DFT results

gas-phase reaction Mg(nacnac)2 → Mg(nacnac) + nacnac, nacnac: N,N'-dimethyl-2,4-pentanediiminato / a collision-limit estimate on r2SCAN-D4//PBE0-D3(BJ) (remark: not checked against measurements) / upper limit of log10 k∞ (k∞ in s⁻¹) at 200 °C -27.8 / upper limit of log10 k∞ (k∞ in s⁻¹) at 300 °C -19.2 / upper limit of log10 k∞ (k∞ in s⁻¹) at 400 °C -13.1
rock-salt zirconium nitride, B_i diffusion, path: the lowest for long-range travel / DFT (PBEsol) (remark: not checked against measurements) / barrier height for migration 2.39 eV
amorphous WO3 with 4.1 × 10¹⁴ OH/cm² (model of W native oxide), reaction Hf(NMe2)4 → HfC8H24N4(H2)* (in which the surface's O-H bond parts, with what it took from the surface in brackets; Hf(NMe2)4 = tetrakis(dimethylamido)hafnium) at a full inhibitor layer of acetic acid (bound by AcOH + OH* → C2H3O2* + H2O; 3.4 per nm²), less one molecule per cell,, 1.46 nm² periodic slab, gas held at 10 Pa / transition-state theory on optB88-vdW//r2SCAN+rVV10 (remark: not checked against measurements; one patch of a glass that a learned potential made; with estimated vibrations) / log10[k(250 °C)/s⁻¹] for the adsorbed precursor state reacting 6.0
loss of one Cl atom from adsorbed MoCl5 to the Mo(110) surface, leaving MoCl4* and Cl*, at a chlorine precoverage of 5.3 atoms per nm², slab cell with a surface area of 1.12 nm² / harmonic transition-state theory on optB88-vdW//rev-vdW-DF2 (remark: the same calculation in rev-vdW-DF2 missed its lab check on clean surfaces' barriers; the layer rearranges into a higher form than its reference, and a lower one may exist; it may split as it lands; the barrier may be too low, as DFT didn't follow the whole path) / log10(k1/s⁻¹), forward step, T = 200 °C 9.3 / log10(k1/s⁻¹), forward step, T = 300 °C 9.8 / log10(k1/s⁻¹), forward step, T = 400 °C 10.2 / 300 °C reverse rate constant per site at unit coverages, log10(k/s⁻¹) -0.2
amorphous Ga2O3, O atom (bonded to 3 Ga at 1.81 to 2.04 Å), defect-free, quenched sample 2 / HSE06 on r2SCAN geometries (remark: such values missed their lab check; a learned potential made the glass) / oxygen-17 quadrupolar coupling C_Q 5.18 MHz
AlMe3 adsorbate on Si(100)-(2×1) with every dimer atom carrying one H, molecular adsorption, coverage 0.85 nm⁻² / HSE06-D3//r2SCAN+rVV10 (remark: not checked against measurements; counts from the monomer, though the vapour can be largely dimers) / E_ads (negative for stable adsorption) -0.64 eV
bare a-InGaZnO4 surface, C atom (in CH3; bonded to 3 H, and to 2 Zn of the surface) of the adsorbed product of the step AlMe2* → AlMe* + Me* (earlier: AlMe3 monomer dissociates at its bond to Me), surface concentration Γ = 0.86 nm⁻² / r2SCAN ΔSCF on r2SCAN+rVV10 geometries (remark: its lab check passed, but had no case like this; one small patch, and a learned potential made the glass; the product may have lower forms) / C 1s XPS peak position on a binding-energy scale zeroed at the adsorbate-free surface's vacuum level and calibrated with one measured line 290.01 eV
gaseous TiCl4(PMe3) / PBE0-D3(BJ) / r(Ti-Cl) between the central atom and the ligand 2.217 Å / r(Ti-P) between the central atom and the ligand 2.609 Å / q_IAO of the central Ti 1.14 e / Q_Bader of the central Ti 2.06 e
amorphous Si3N4 surface with 4.3 NH2 nm⁻² and 4.3 NH nm⁻², reaction N-H* + MoO2Cl2 → N-MoO2Cl* + HCl at a full inhibitor layer of dichlorodimethylsilane (bound by SiMe2Cl2 + H* → SiC2H6Cl* + HCl; 2.6 per nm²), less one molecule per cell,, 1.16 nm² periodic slab, gas held at 10 Pa / transition-state theory on HSE06-D3(BJ)//r2SCAN+rVV10 (remark: not checked against measurements; from a constrained structure, not a true saddle; its edge-sharing tetrahedra may be unusually reactive; one patch of a glass that a learned potential made; the products lie above the transition state; the slab has a lower form; with estimated vibrations) / Arrhenius activation energy of the surface reaction starting from the adsorbed state at 400 °C 0.74 eV / log10[k(400 °C)/s⁻¹] for the adsorbed precursor state reacting 7.7 / log10 of the reactive sticking coefficient at 400 °C -1.8
S substituting for Ni at the coincidence interface of Si-terminated NiSi2(111) with Ti-terminated TiN(111), most stable site, solute coverage 1 atom per 0.88 nm², 7:12 coincidence cell, 10.9° rotation, TiN strained -2.8% and -2.8% / r2SCAN meta-GGA (remark: an idealized interface, with no sites tried inside the TiN) / solute-to-nearest-Ti distance for the S solute 2.33 Å / solute-to-nearest-Si distance for the S solute 2.38 Å / solute-to-nearest-Ni distance for the S solute 3.16 Å / Bader charge of solute S -1.33 e / Hirshfeld-partitioned magnetic moment of solute S 0.00 μ_B / volume of the Voronoi polyhedron around the S solute 14.7 Å^3
the gas-phase reaction Hf(NMe2)4 → Hf(NMe2)3 + NMe2 / CCSD(T)//PBE0-D3(BJ) (remark: not checked against measurements) / DH_298 (bond dissociation enthalpy) 396.3 kJ mol⁻¹
amorphous In-Ga-Zn oxide (In:Ga:Zn = 1:2:1), O atom (bonded to 1 In, 2 Ga and 1 Zn; to 1 In and 2 Ga without the defect; 3.07 Å from the defect) at an O vacancy (charge 0; the missing O was bonded to 1 In and 2 Ga; nearest metals In at 1.6 Å, Ga at 1.7 Å, Ga at 2.1 Å, Ga at 3.5 Å and Ga at 3.7 Å) / LAK on r2SCAN geometries (remark: such values missed their lab check; a learned potential made the glass) / oxygen-17 quadrupolar coupling C_Q 3.17 MHz